First-principles data

| compound | symmetry | functional | result |
|---|---|---|---|
| V12Fe3Co | Pmmm | r2SCAN | mean Bader charge on vanadium atoms 0.50 e; mean Bader charge on iron atoms -1.47 e; mean Bader charge on cobalt atoms -1.61 e |
| FeNi5 | C2/m | r2SCAN | mean Bader charge on iron atoms 0.43 e; mean Bader charge on nickel atoms -0.09 e |
| GdPd2Al3 | P6/mmm | r2SCAN | mean Bader charge on gadolinium atoms 1.59 e; mean Bader charge on palladium atoms -2.29 e; mean Bader charge on aluminum atoms 1.00 e |
| B2 PrMg | - | r2SCAN | mean Bader charge on praseodymium atoms 0.60 e; mean Bader charge on magnesium atoms -0.60 e |
| Co2CrTe6 | R3 | r2SCAN | mean Bader charge on cobalt atoms 0.18 e; mean Bader charge on chromium atoms 0.91 e; mean Bader charge on tellurium atoms -0.21 e |
| BiSbTe2 | P3m1 | r2SCAN+rVV10 | mean Bader charge on bismuth atoms 0.55 e; mean Bader charge on antimony atoms 0.38 e; mean Bader charge on tellurium atoms -0.47 e |
| TaVAl | Amm2 | r2SCAN | mean Bader charge on tantalum atoms 0.25 e; mean Bader charge on vanadium atoms -0.01 e |
| MgCu2-type BaPd2 | - | r2SCAN | mean Bader charge on barium atoms 1.16 e; mean Bader charge on palladium atoms -0.58 e |
| Ca8Cu2Au | Cm | r2SCAN | mean Bader charge on calcium atoms 1.04 e; mean Bader charge on copper atoms -2.75 e; mean Bader charge on gold atoms -2.86 e |
| CsTl2ScF6 | P2_1/c | r2SCAN | mean Bader charge on cesium atoms 0.91 e; mean Bader charge on thallium atoms 0.87 e; mean Bader charge on scandium atoms 2.23 e; mean Bader charge on fluorine atoms -0.81 e |
| MgOsF6 | R-3 | r2SCAN | mean Bader charge on magnesium atoms 1.81 e; mean Bader charge on osmium atoms 2.41 e; mean Bader charge on fluorine atoms -0.70 e |
| C11H10N2O4 | P-1 | r2SCAN+rVV10 | mean Bader charge on carbon atoms 0.48 e; mean Bader charge on hydrogen atoms 0.24 e; mean Bader charge on oxygen atoms -1.25 e; mean Bader charge on nitrogen atoms -1.35 e |
| SrRh6Ga12 | R-3m | r2SCAN | mean Bader charge on strontium atoms 1.44 e; mean Bader charge on rhodium atoms -0.91 e; mean Bader charge on gallium atoms 0.34 e |
| BaNiUS4 | P-1 | r2SCAN | mean Bader charge on barium atoms 1.51 e; mean Bader charge on nickel atoms 0.61 e; mean Bader charge on uranium atoms 2.13 e; mean Bader charge on sulfur atoms -1.06 e |
| Au4GaSn | C2/m | r2SCAN | mean Bader charge on gold atoms -0.40 e; mean Bader charge on gallium atoms 0.76 e; mean Bader charge on tin atoms 0.84 e |
| Ca2Rh3CuAs4 | P-4m2 | r2SCAN | mean Bader charge on calcium atoms 1.43 e; mean Bader charge on rhodium atoms -0.52 e; mean Bader charge on copper atoms 0.13 e; mean Bader charge on arsenic atoms -0.36 e |